Computed values

r2SCAN+rVV10 gives InPbBr₃ (P2₁/m, no. 11) an average on-site force constant of Pb of 60 N/m, an average on-site force constant of In of 19 N/m and an average on-site force constant of Br of 34 N/m.
r2SCAN+U gives MnSr₂Si₂O₇ melilite an average on-site force constant of Sr of 103 N/m, an average on-site force constant of Mn of 196 N/m, an average on-site force constant of Si of 750 N/m and an average on-site force constant of O of 287 N/m.
r2SCAN predicts that Zn₂MoO₇Se (P2₁, no. 4) has an average on-site force constant of Zn of 152 N/m, an average on-site force constant of Mo of 965 N/m, an average on-site force constant of Se of 517 N/m and an average on-site force constant of O of 252 N/m.
r2SCAN predicts that NpCuKS₃ (Cmcm, no. 63) has an average on-site force constant of K of 26 N/m, an average on-site force constant of Cu of 78 N/m, an average on-site force constant of Np of 207 N/m and an average on-site force constant of S of 109 N/m.
r2SCAN gives D022 Al₃Nb an average on-site force constant of Nb of 258 N/m and an average on-site force constant of Al of 137 N/m.
r2SCAN gives L12 AgCu₃ (Pm3̄m, no. 221) an average on-site force constant of Cu of 91 N/m and an average on-site force constant of Ag of 145 N/m.
r2SCAN predicts that alpha-MnSe (Fm3̄m, no. 225) has an average on-site force constant of Mn of 55 N/m and an average on-site force constant of Se of 84 N/m.
r2SCAN+rVV10 predicts that SrAs₃ (C2/m, no. 12) has an average on-site force constant of Sr of 67 N/m and an average on-site force constant of As of 127 N/m.
r2SCAN+rVV10 gives Zn₂Cd₂TeSe₃ (C2, no. 5) an average on-site force constant of Cd of 88 N/m, an average on-site force constant of Zn of 94 N/m, an average on-site force constant of Te of 128 N/m and an average on-site force constant of Se of 126 N/m.
r2SCAN predicts that chalcopyrite-type LiPN₂ has an average on-site force constant of Li of 70 N/m, an average on-site force constant of P of 773 N/m and an average on-site force constant of N of 435 N/m.
r2SCAN predicts that AgSr₂F₈ (Immm, no. 71) has an average on-site force constant of Ag of 461 N/m, an average on-site force constant of Sr of 94 N/m and an average on-site force constant of F of 98 N/m.
r2SCAN+rVV10 predicts that Ba(OH)Br·2H₂O (P4/nmm, no. 129) has an average on-site force constant of Ba of 90 N/m, an average on-site force constant of O of 435 N/m, an average on-site force constant of H of 225 N/m and an average on-site force constant of Br of 43 N/m.
r2SCAN+rVV10 gives MgEr₂Se₄ spinel an average on-site force constant of Er of 132 N/m, an average on-site force constant of Mg of 82 N/m and an average on-site force constant of Se of 105 N/m.
r2SCAN+rVV10 predicts that Sr₄P₂Se (Fd3̄m, no. 227) has an average on-site force constant of Sr of 77 N/m, an average on-site force constant of P of 91 N/m and an average on-site force constant of Se of 58 N/m.
r2SCAN gives Sr3Cu2Fe2O5S2 (I4/mmm) an average on-site force constant of Sr of 104 N/m, an average on-site force constant of Cu of 37 N/m, an average on-site force constant of Fe of 263 N/m, an average on-site force constant of O of 158 N/m and an average on-site force constant of S of 103 N/m.
r2SCAN predicts that beta-CuNa₂P₂O₇ has an average on-site force constant of Na of 58 N/m, an average on-site force constant of Cu of 231 N/m, an average on-site force constant of P of 1016 N/m and an average on-site force constant of O of 360 N/m.
r2SCAN+U predicts that VZnO₃ (Cmcm, no. 63) has an average on-site force constant of Zn of 160 N/m, an average on-site force constant of V of 586 N/m and an average on-site force constant of O of 237 N/m.
r2SCAN+U predicts that MoYO₃ (Pnma, no. 62) has an average on-site force constant of Y of 201 N/m, an average on-site force constant of Mo of 387 N/m and an average on-site force constant of O of 186 N/m.
r2SCAN gives LiYb2Cl5 (C2/c) an average on-site force constant of Li of 27 N/m, an average on-site force constant of Yb of 74 N/m and an average on-site force constant of Cl of 61 N/m.
r2SCAN gives Ba₃As₂O₈ (R3̄m, no. 166) an average on-site force constant of Ba of 94 N/m, an average on-site force constant of As of 789 N/m and an average on-site force constant of O of 229 N/m.
r2SCAN predicts that InPd₂Ti₂Sb (I4̄2d, no. 122) has an average on-site force constant of Ti of 126 N/m, an average on-site force constant of Pd of 164 N/m, an average on-site force constant of In of 147 N/m and an average on-site force constant of Sb of 168 N/m.
r2SCAN gives SrCu2(BO3)2 (I-42m) an average on-site force constant of Sr of 100 N/m, an average on-site force constant of Cu of 254 N/m, an average on-site force constant of B of 625 N/m and an average on-site force constant of O of 331 N/m.
r2SCAN+U gives olivine Mn₂GeO₄ an average on-site force constant of Mn of 135 N/m, an average on-site force constant of Ge of 572 N/m and an average on-site force constant of O of 216 N/m.
r2SCAN gives ScPtSi (Pnma) an average on-site force constant of Sc of 112 N/m, an average on-site force constant of Pt of 155 N/m and an average on-site force constant of Si of 159 N/m.
r2SCAN predicts that RuCa₂O₄ (P2₁/c, no. 14) has an average on-site force constant of Ca of 117 N/m, an average on-site force constant of Ru of 474 N/m and an average on-site force constant of O of 166 N/m.
r2SCAN gives HgZnS2 (Cm) an average on-site force constant of Hg of 71 N/m, an average on-site force constant of Zn of 101 N/m and an average on-site force constant of S of 131 N/m.
r2SCAN+rVV10 predicts that SnCdCuAgSe₄ (I4̄, no. 82) has an average on-site force constant of Ag of 56 N/m, an average on-site force constant of Cu of 60 N/m, an average on-site force constant of Cd of 88 N/m, an average on-site force constant of Sn of 170 N/m and an average on-site force constant of Se of 121 N/m.
r2SCAN gives rhombohedral SnCdO₃ an average on-site force constant of Cd of 135 N/m, an average on-site force constant of Sn of 410 N/m and an average on-site force constant of O of 197 N/m.
r2SCAN predicts that BaSrMg2Si2 (P4mm) has an average on-site force constant of Ba of 65 N/m, an average on-site force constant of Sr of 50 N/m, an average on-site force constant of Mg of 73 N/m and an average on-site force constant of Si of 78 N/m.
r2SCAN+rVV10 predicts that AuSb₂F₁₂ (P1̄, no. 2) has an average on-site force constant of Au of 214 N/m, an average on-site force constant of Sb of 779 N/m and an average on-site force constant of F of 163 N/m.
r2SCAN predicts that Ta₃LaO₉ (Pnma, no. 62) has an average on-site force constant of La of 176 N/m, an average on-site force constant of Ta of 481 N/m and an average on-site force constant of O of 231 N/m.
r2SCAN+U gives Zn2CoWO6 (R3) an average on-site force constant of Zn of 159 N/m, an average on-site force constant of Co of 162 N/m, an average on-site force constant of W of 604 N/m and an average on-site force constant of O of 221 N/m.